SF$_4$ on an otherwise clean Ir(111) surface, coverage 0.98 per nm², reacted: split into SF3 (on Ir) and F (on Ir), 1 S-F bond opened
functional: r2SCAN+rVV10
remark: this method missed its lab check; other products may be lower
adsorption energy of the reacted state relative to the gas-phase molecule (negative if exothermic): -1.42 eV

Mo$_5$As$_4$ [I4/m], r2SCAN-relaxed structure
functional: PBEsol
G/A (ballistic) across (001): 0.615 ×10¹⁵ S/m²
G/A (ballistic) across (100): 0.264 ×10¹⁵ S/m²
G/A (ballistic) across (110): 0.267 ×10¹⁵ S/m²
G/A (ballistic) across (101): 0.593 ×10¹⁵ S/m²
G/A (ballistic) across (111): 0.572 ×10¹⁵ S/m²

reaction Mo((CH3)3CN)2(N(CH3)2)(NH)* + H* → Mo((CH3)3CN)2(NH)* + HN(CH3)2* on Mo/N-terminated β-Mo2N(001)
functional: rev-vdW-DF2
remark: this method puts whole depositions too far uphill; the program warned about an electronic state
reaction energy with each species adsorbed separately: 0.37 eV

hexafluorobutadiene adsorbed on hydroxylated hexagonal La2O3(0001), with 10.0 OH per nm², not dissociated, surface concentration 0.83E14 cm-2
functional: rev-vdW-DF2//r2SCAN+rVV10
remark: not checked against measurements; one of several forms of this termination; the surface is metastable, as it has a lower form; a bond of the surface opens
electronic adsorption energy ΔE$_{ads}$, exothermic negative: -1.41 eV

Si(001)-(2×1):H at an in-plane strain of +1.5%, reaction SiCl2(g) + H* → SiHCl2* (insertion in a surface bond) at a surface Si atom, 2.44 nm² supercell
functional: transition-state theory on rev-vdW-DF2//r2SCAN+rVV10
remark: not checked against measurements
log10 of the surface reaction rate constant in s⁻¹, starting from the adsorbed state, at 800 °C: 9.2
log10 of the surface reaction rate constant in s⁻¹, starting from the adsorbed state, at 1000 °C: 9.7

SiCl adsorbed on Si-terminated ZrSi2(021) (axes c < a < b)
functional: rev-vdW-DF2
d$_{min}$(Si_ads-Si_surf): 2.41 Å
shortest Si-Zr distance (adsorbate Si, surface Zr): 2.94 Å
Si-Cl bond length of the adsorbed species: 2.09 Å

aqueous half-reaction [Co(NH3)5(H2O)]³⁺ + e⁻ ⇌ [Co(NH3)5(H2O)]²⁺
functional: r2SCAN-D4/SMD//B3LYP-D4 with no outer waters and a literature proton hydration energy
remark: the same calculation in ωB97M-V/SMD missed its lab check; the method's mean absolute error on like measurements is 0.26 V
standard reduction potential on the SHE scale: 0.10 V

orthorhombic Hf$_{0.5}$Zr$_{0.5}$O$_2$ sandwiched between W(001) electrodes, O atom (bonded to 1 Hf at 1.94 Å and 1 Zr at 2.11 Å with an angle of 152°; 4.1 Å into the orthorhombic Hf0.5Zr0.5O2 from the electrode's outer plane that the polarization points away from) in a stack
functional: PBEsol ΔSCF on r2SCAN geometries
remark: atoms' shifts narrowly missed their lab check; one small model of the interface; the shift's zero is unsure by a few tenths of an eV
ΔE$_B$(O 1s) relative to the average at 3–5.5 Å from the metal in orthorhombic Hf$_{0.5}$Zr$_{0.5}$O$_2$: -1.22 eV
initial-state part of the O 1s shift (relative to the mean line 3 to 5.5 Å from the metal in the orthorhombic Hf0.5Zr0.5O2): -0.96 eV
final-state (screening) part of the O 1s shift (relative to the mean line 3 to 5.5 Å from the metal in the orthorhombic Hf0.5Zr0.5O2): -0.26 eV